- IrPdNi₂Ge₂ (P4mm, No. 99): HSE06 density of states within about 0.2 eV of the Fermi level 0.267 states/eV per atom